formula & space group & theory & remark & maximum zone-center phonon frequency (no LO-TO splitting) [1/cm] \\
\hline
AgAl2AsSe2 & I-4m2 & WC & without LO-TO splitting & 399 \\
SrZn5Te6 & C2/m & PET-MAD-S 1.6 (machine-learned potential) & without LO-TO splitting & 186 \\
Cu₂CoAl₃ & P4/mmm & SevenNet-l3i5 (machine-learned potential) & doubtful: it relaxed to a cell whose proportions differ from the given one's by over 8%; without LO-TO splitting & 321 \\
Ta₃PdPt₂ & P4/mmm & DFT (PBEsol) & without LO-TO splitting & 186 \\